Computed values

spin-polarized r2SCAN+rVV10 on geometries relaxed without spin gives a short-circuited metal-ferroelectric-metal capacitor with (001)-oriented Pca21 Hf0.5Zr0.5O2 and RuAl(110) electrodes (8 cation planes thick, ordered alloy, CsCl-type RuAl strained to fit the film, abrupt single-domain model, polarization counted from cubic fluorite, with 1 O removed for each outermost cation at its top interface, polarized away from the top interface) (remark: not checked against measurements; includes any change in the interface's reconstruction) an uncorrected reaction energy for oxygen loss from the stoichiometric interface, referred to O2 at 0 K of 3.92 eV per O removed.
PBEsol on r2SCAN+rVV10 geometries predicts that a short-circuited Ru(0001)/ZrO2(111)/Ru(0001) capacitor with a polar Pca2_1 film (6 cation planes thick, hcp Ru strained to fit the film, abrupt single-domain model, polarization counted from cubic fluorite, with 1/2 O removed for each outermost cation at its top interface, polarized away from the top interface) (remark: not checked against measurements; includes any change in the interface's reconstruction) has an uncorrected reaction energy for oxygen loss from the stoichiometric interface, referred to O2 at 0 K of 3.63 eV per O removed.
PBEsol on r2SCAN+rVV10 geometries gives a short-circuited W(110)/ZrO2(001)/W(110) capacitor with a polar Pca2_1 film (8 cation planes thick, bcc W strained to fit the film, abrupt single-domain model, polarization counted from cubic fluorite, with 1 O removed for each outermost cation at its top interface, polarized toward the top interface) (remark: not checked against measurements; includes any change in the interface's reconstruction) an uncorrected reaction energy for oxygen loss from the stoichiometric interface, referred to O2 at 0 K of 4.50 eV per O removed.